DFT results

When amorphous GeSiS (atomic ratio Ge:Si:S = 35:20:45) is calculated with DFT-HSE06 (remark: a learned potential made the glass), the calculated gap without tail states is 2.223 eV.
We ran DFT-HSE06 on amorphous GeAsSbSe (atomic ratio Ge:As:Sb:Se = 27:9:11:53) (remark: a learned potential made the glass) and found that its calculated gap without tail states is 1.928 eV.
When amorphous Ge26Si6S37.4Se30.6 is calculated with DFT-HSE06 (remark: a learned potential made the glass), the calculated gap without tail states is 2.721 eV.
We ran DFT-HSE06 on amorphous Ge38Sb14Te32.2S15.8 (remark: a learned potential made the glass) and found that its calculated gap without tail states is 1.409 eV.
We ran DFT-HSE06 on amorphous AsTe (atomic ratio As:Te = 24:76) (remark: a learned potential made the glass) and found that its calculated gap without tail states is 1.178 eV.
We ran DFT-HSE06 on amorphous As39Ge17Te39.2Se4.8 (remark: a learned potential made the glass) and found that its calculated gap without tail states is 1.443 eV.
We ran DFT-HSE06 on amorphous As22Ge16Si9Se32.9S20.1 (remark: a learned potential made the glass) and found that its calculated gap without tail states is 2.214 eV.
We ran DFT-HSE06 on amorphous GeSeS (atomic ratio Ge:Se:S = 15:63.8:21.2) (remark: a learned potential made the glass) and found that its calculated gap without tail states is 2.497 eV.